{"formula": "monoclinic Ti2NbPd8", "sg": "C2/m, #12", "xc": "hybrid DFT (HSE06)", "remark": "doubtful: it includes the strain energy of another functional's geometry", "ΔE_f [eV per atom]": -0.66}
{"formula": "monoclinic KCr5S8", "sg": "C2/m, #12", "case": "neutral Va(S) center (site 2 of 4), 28-atom cell", "xc": "HISS", "remark": "not the ground state; doubtful", "calculated widest gap in the density of states around E_F [eV]": 0.579}
{"formula": "(010) monoclinic MgGa2GeO6 surface", "sg": "C2/c, #15", "case": "10.4 Å film", "xc": "GAM", "VBM depth below vacuum [eV]": 7.39}
{"formula": "monoclinic Ge2Te", "sg": "P21/m, #11", "xc": "optB88-vdW", "average DOS within approximately ±0.4 eV of the Fermi level [states/eV per atom]": 0.202}